Calculated properties

compound & space group & system & functional & result \\
\hline
GeSb2Te4 & - & sheet, +1% biaxial strain in its plane & PET-OMat-S (machine-learned potential) & energy difference ΔE with respect to the unstrained lattice 1.119 meV/atom; mean in-plane 2D stress (positive = tensile) 0.753 N/m \\
BaCoSO & Cmcm & +2.25% uniaxial strain along [010] & CHGNet 0.3.0 (machine-learned potential) & energy difference ΔE with respect to the unstrained lattice 0.730 meV/atom; σ (uniaxial, tension positive) 0.521 GPa \\
lanthanum(III) oxide & P$\bar{3}$m1 & +2.4% biaxial strain in the (10-10) plane & DFT-PBE & energy difference ΔE with respect to the unstrained lattice 6.535 meV/atom; average of the two in-plane principal stresses (tension taken as positive) 2.527 GPa \\
TaPtS$_{3}$Se & - & freestanding sheet, +1% biaxial strain in its plane & MACE-MPA-0 (machine-learned potential) & energy difference ΔE with respect to the unstrained lattice 2.353 meV/atom; mean in-plane 2D stress (positive = tensile) 1.057 N/m \\
hafnium trisulphide & - & freestanding sheet, +0.8% biaxial strain in its plane & DFT-PBEsol & energy difference ΔE with respect to the unstrained lattice 1.059 meV/atom; mean in-plane 2D stress (positive = tensile) 1.060 N/m \\
orthorhombic tin(II) selenide & Pnma & -1.2% biaxial strain in the (100) plane & DFT (LDA) & energy difference ΔE with respect to the unstrained lattice 2.310 meV/atom; average of the two in-plane principal stresses (tension taken as positive) -1.236 GPa \\
ordered Sn$_{0.5}$Ge$_{0.5}$ & R$\bar{3}$m & +2.25% uniaxial strain along [11-20] & PET-MAD-S 1.6 (machine-learned potential) & energy difference ΔE with respect to the unstrained lattice 3.231 meV/atom; σ (uniaxial, tension positive) 1.615 GPa \\
CdHgAsBr & R3m & -3.6% uniaxial strain along [0001] & DFT (r2SCAN) & energy difference ΔE with respect to the unstrained lattice 5.973 meV/atom; σ (uniaxial, tension positive) -1.658 GPa \\
Y2Sc4InN7 & Cm & -2.25% uniaxial strain along [100] & PET-OMAD-S (machine-learned potential) & energy difference ΔE with respect to the unstrained lattice 5.789 meV/atom; σ (uniaxial, tension positive) -6.990 GPa \\
bismuth trioxide & Fd$\bar{3}$m & +0.5% biaxial strain in the (111) plane & rev-vdW-DF2 & energy difference ΔE with respect to the unstrained lattice 0.074 meV/atom; average of the two in-plane principal stresses (tension taken as positive) 0.362 GPa \\
MgCo$_{6}$Ge$_{6}$ & P6/mmm & +1% biaxial strain in the (10-10) plane, other dimensions held & SevenNet-0 (machine-learned potential) & energy difference ΔE with respect to the unstrained lattice 3.054 meV/atom; average of the two in-plane principal stresses (tension taken as positive) 3.591 GPa \\
SrCaTi2O6 & P4mm & +2.4% biaxial strain in the (001) plane & DFT-PBEsol & energy difference ΔE with respect to the unstrained lattice 13.21 meV/atom; average of the two in-plane principal stresses (tension taken as positive) 7.632 GPa \\
rutile SnO2 & P42/mnm & +2% biaxial strain in the (001) plane & DFT-PBEsol & energy difference ΔE with respect to the unstrained lattice 7.736 meV/atom; average of the two in-plane principal stresses (tension taken as positive) 4.750 GPa \\
ordered Si$_{0.5}$Ge$_{0.5}$ & P3m1 & +3.6% uniaxial strain along [11-20], other dimensions held & DFT-PBE & energy difference ΔE with respect to the unstrained lattice 12.86 meV/atom; σ (uniaxial, tension positive) 4.943 GPa \\
ordered Ga$_{0.8}$In$_{0.2}$N & R$\bar{3}$m & +0.5% biaxial strain in the (0001) plane & PET-OMat-S (machine-learned potential) & energy difference ΔE with respect to the unstrained lattice 0.797 meV/atom; average of the two in-plane principal stresses (tension taken as positive) 2.389 GPa \\
SnPbSeTe & P4/mmm & +3% uniaxial strain along [001], other dimensions held & PET-OMAD-S (machine-learned potential) & energy difference ΔE with respect to the unstrained lattice 9.072 meV/atom; σ (uniaxial, tension positive) 3.048 GPa \\
RbLaAsCl & R3m & +0.5% biaxial strain in the (0001) plane & PBE+D3(BJ) & energy difference ΔE with respect to the unstrained lattice 0.312 meV/atom; average of the two in-plane principal stresses (tension taken as positive) 0.298 GPa \\
CdZn$_{5}$S$_{5}$Se & P3m1 & -1.6% biaxial strain in the (10-10) plane & DFT-PBE & energy difference ΔE with respect to the unstrained lattice 4.367 meV/atom; average of the two in-plane principal stresses (tension taken as positive) -1.882 GPa \\
ordered Zr$_{0.75}$Hf$_{0.25}$O$_{2}$ & P$\bar{4}$m2 & +1.5% biaxial strain in the (001) plane & DFT-PBEsol & energy difference ΔE with respect to the unstrained lattice 8.291 meV/atom; average of the two in-plane principal stresses (tension taken as positive) 8.282 GPa \\
WSnS$_{4}$ & Imma & -0.5% uniaxial strain along [010] & PET-OMat-S (machine-learned potential) & energy difference ΔE with respect to the unstrained lattice 0.074 meV/atom; σ (uniaxial, tension positive) -0.194 GPa \\
CsCdBr3 & P63/mmc & +1% uniaxial strain along [0001], other dimensions held & DFT-PBEsol & energy difference ΔE with respect to the unstrained lattice 0.195 meV/atom; σ (uniaxial, tension positive) 0.308 GPa \\
wurtzite indium(III) nitride & - & +2.4% uniaxial strain along [0001], other dimensions held & PBEsol+D3(BJ) & energy difference ΔE with respect to the unstrained lattice 5.883 meV/atom; σ (uniaxial, tension positive) 5.375 GPa \\
potassium metaarsenite & Pbcm & -1% biaxial strain in the (100) plane & DFT-PBEsol & energy difference ΔE with respect to the unstrained lattice 1.257 meV/atom; average of the two in-plane principal stresses (tension taken as positive) -0.943 GPa \\
ordered Sn$_{0.25}$Si$_{0.25}$Ge$_{0.5}$ & R3m & +0.8% biaxial strain in the (0001) plane & GFN1-xTB (tight binding) & energy difference ΔE with respect to the unstrained lattice 1.090 meV/atom; average of the two in-plane principal stresses (tension taken as positive) 0.933 GPa \\